Calculated properties

compound  system  theory  remark  oxygen-17 quadrupolar coupling C_Q [MHz]
low-density non-crystalline InGaZnO4 (mass density 4.75 g/cm³)  O atom (bonded to 2 In, 1 Ga and 1 Zn; 3.72 Å from the defect) at interstitial H (charge -1; as H on metal; nearest metals Ga at 1.6 Å, Ga at 2.0 Å, Ga at 2.8 Å, Zn at 3.3 Å and In at 3.4 Å)  HSE06 on r2SCAN geometries  such values missed their lab check; a learned potential made the glass; usually not the lowest form at this charge  1.28